{"compound": "Ra₂ZnSeO₆", "space_group": "Fm3̄m", "method": "HSE", "remark": "doubtful: the cell is unstable against strain in DFT", "c11 [GPa]": 94.55, "c12 [GPa]": 139.6, "c44 [GPa]": 96.73}
{"compound": "Fe2Ga3", "space_group": "P-3m1", "method": "WC", "total magnetic moment per atom [μB/atom]": 0.77}
{"compound": "TiSe2Cl2", "space_group": "P-1", "method": "PBEsol+DMFT", "highest long-lived on-site d-electron moment in the paramagnetic (PM) phase [μ_B]": 0.032, "largest instantaneous d-shell magnetic moment [μ_B]": 1.398}
{"compound": "PtNi5", "space_group": "P-6m2", "system": "+1.5% biaxial strain in the (0001) plane", "method": "r²SCAN", "remark": "doubtful: the cells may be in different spin or electronic states, so their differences needn't come from the stated change", "lowest Γ-point phonon frequency excluding acoustic modes (imaginary reported as negative) [cm⁻¹]": 58.49}
{"compound": "PdPtNi8", "space_group": "P4/m", "method": "PET-OMat-S (machine-learned potential)", "transverse acoustic velocity v_T in polycrystalline form [km s⁻¹]": 2.687, "θ_D from the mean sound velocity [K]": 393.7}
{"compound": "dimanganese phosphide (Mn₂P)", "space_group": "I4/mcm", "method": "r²SCAN", "ρ [g/cm³]": 7.369, "avg. NN distance r_NN [Å]": 2.264, "a-axis lattice constant [Å]": 5.139, "unit-cell parameter c [Å]": 4.807, "mean bond length between the P site and its 10 nearest neighbours [Å]": 2.292, "expt.": "Mn2P (P-62m): density = 6.33 g/cm³"}
{"compound": "MnCo2Ga3", "space_group": "P4/mmm", "system": "-2.4% biaxial strain in the (110) plane", "method": "HSE", "total magnetic moment per atom [μB/atom]": 0.98}
{"compound": "In₂Ti₂O₇", "space_group": "C2/m", "system": "ε_biax = -2% in the (001) plane", "method": "CAM-B3LYP+SOC", "calculated minimum direct band gap [eV]": 8.055, "E_strain [meV per atom]": 8.081, "average in-plane stress (σ_xx + σ_yy)/2 (tensile > 0) [GPa]": -4.816}
{"compound": "Li₃Zr₃PdPt₂Ga₃", "space_group": "Imm2", "method": "r2SCAN+D3(BJ)-ATM", "static ε_r": 24.3}
{"compound": "BaCu₂Te₂", "space_group": "P3̄m1", "method": "GGA-PBEsol", "remark": "doubtful: the cell is unstable against strain in DFT", "c11 [GPa]": 95.24, "c12 [GPa]": 36.17, "c13 [GPa]": 33.32, "c33 [GPa]": 92.53, "c44 [GPa]": -29.11}
{"compound": "Ba₄N₂FCl", "space_group": "R3̄m", "method": "PBEsol0", "remark": "without LO-TO splitting", "ω_max(Γ) [cm⁻¹]": 446}
{"compound": "high-pressure clinoenstatite (MgSiO3)", "space_group": "C2/c", "system": "-0.75% biaxial strain in the (001) plane", "method": "GGA-PBEsol", "calculated minimum direct band gap [eV]": 4.745, "expt.": "unstrained MgSiO3 (enstatite, Pbca): band gap = 8.8 eV (300 K, normal-incidence specular reflectance)"}
{"compound": "AgGa₃As₂Te₂", "space_group": "P4̄m2", "method": "optB88-vdW", "average volume per atom [A^3/atom]": 28.1}
{"compound": "TaMoS3Te", "space_group": "P3m1", "system": "+2% biaxial strain in the (0001) plane", "method": "r2SCAN+D3(BJ)", "remark": "doubtful: two programs disagree under rVV10", "total magnetic moment per atom [μB/atom]": 0.13}
{"compound": "MgO", "space_group": "P3m1", "system": "+3.6% shear strain between [1-100] and [11-20]", "method": "rigid-ion Morse (force field)", "E_strain [meV per atom]": 1.306, "τ_shear [GPa]": 0.958}
{"compound": "ErMnIr₄", "space_group": "F4̄3m", "method": "PET-OMat-S (machine-learned potential)", "remark": "not the ground state", "lowest Γ-point phonon frequency excluding acoustic modes (imaginary reported as negative) [cm⁻¹]": -33.76}
{"compound": "Ag₃InGa₂S₆", "space_group": "C2/m", "method": "rVV10", "remark": "doubtful: it includes the strain energy of another functional's geometry", "formation energy per atom [eV per atom]": -0.44}
{"compound": "NaGaI₄", "space_group": "I4̄", "method": "r²SCAN", "formation energy per atom [eV per atom]": -1.04}
{"compound": "Mg₅S₄Te", "space_group": "I4̄m2", "system": "ε_biax = +1% in the (001) plane", "method": "r2SCAN+D3(BJ)-ATM", "remark": "without LO-TO splitting", "ω_max(Γ) [cm⁻¹]": 387}
{"compound": "V5Ga", "space_group": "Cmmm", "method": "r2SCAN+D3(BJ)-ATM", "formation energy per atom [eV per atom]": -0.15}
{"compound": "Nb₄ZnGeC₂", "space_group": "P6̄m2", "method": "r²SCAN", "ρ [g/cm³]": 7.659, "avg. NN distance r_NN [Å]": 2.336, "a-axis lattice constant [Å]": 3.204, "unit-cell parameter c [Å]": 13.02, "mean bond length between the Zn site and its 12 nearest neighbours [Å]": 3.027}
{"compound": "Ca₆ZrSe₂S₆", "space_group": "Fm3̄m", "method": "GGA-PBEsol", "bulk modulus K [GPa]": 52}
{"compound": "CuCd₂GaO₄", "space_group": "I4̄2m", "method": "MACE-MPA-0 (machine-learned potential)", "remark": "without LO-TO splitting", "ω_max(Γ) [cm⁻¹]": 568}
{"compound": "KNaTl₂I₄", "space_group": "P2/m", "system": "uniaxial strain ∥ [100]: +1.5%", "method": "GW (G0W0 from r2SCAN)", "calculated band-gap energy [eV]": 4.46}
{"compound": "Ca₃Al₂As₄", "space_group": "C2/c", "system": "+2.4% (010) biaxial strain, out-of-plane dimension fixed", "method": "HSE", "remark": "without LO-TO splitting", "ω_max(Γ) [cm⁻¹]": 356}
{"compound": "barium aluminum niobate (Ba₂AlNbO₆)", "space_group": "Fm3̄m", "system": "under 3 GPa", "method": "GGA-PBEsol", "average volume per atom [A^3/atom]": 12.3}
{"compound": "KF₃", "space_group": "R3̄m", "method": "GGA-PBEsol", "remark": "doubtful", "conduction-band effective mass [m_e]": 2.76}
{"compound": "BaScF5", "space_group": "P4/mmm", "system": "on the lattice of BaYF5", "method": "r²SCAN", "calculated minimum direct band gap [eV]": 4.981}
{"compound": "RbNaCdSe2", "space_group": "I-4m2", "method": "GGA-PBEsol", "conduction-band effective mass [m_e]": 0.16}
{"compound": "Al₅PAsSb₃", "space_group": "R3m", "method": "HSE12+SOC", "conduction-band effective mass [m_e]": 0.17}
{"compound": "Pd₃In₂", "space_group": "P3̄m1", "method": "HSE", "near-Fermi-level density of states (DOS, window half-width ≈ 0.2 eV) [states/eV per atom]": 0.410}
{"compound": "TiVCN", "space_group": "P4mm", "method": "SOGGA", "average volume per atom [A^3/atom]": 9.0}